N dangling bond (back-bonded to two Si) near the SiO2/Si3N4 interface, 5.1 Å into the amorphous Si3N4 from interface 1; TASK (remark: one site in one model; the glass itself may hold the carrier; the same calculation in HSE06 missed its lab check); transition level above valence band of amorphous Si3N4 (0/-1) 0.66 eV; transition level above valence band of amorphous Si3N4 (-1/-3) 3.58 eV